Crystal & Space group & Functional & Result \\
\hline
Cs2Pt & P-3m1 & r2SCAN & net magnetization 0.00 μB per atom \\
Bi$_{6}$WO$_{12}$ & R$\bar{3}$ & r²SCAN+rVV10 & calculated density 9.37 g/cc; E$_{compound}$ − E$_{competing}$ phases 15 meV atom⁻¹; E$_{coh}$ per atom 4.61 eV/atom \\
Fe$_{2}$Pd$_{3}$CuAl$_{6}$ & P4/mmm & r2SCAN & calculated density 6.78 g/cc; E$_{compound}$ − E$_{competing}$ phases 26 meV atom⁻¹; E$_{coh}$ per atom 4.49 eV/atom; DOS at the Fermi level 0.35 per eV per atom \\
InZr$_{2}$SiN$_{5}$ & C2/c & r2SCAN & cell volume per atom 12.3 A^3/atom \\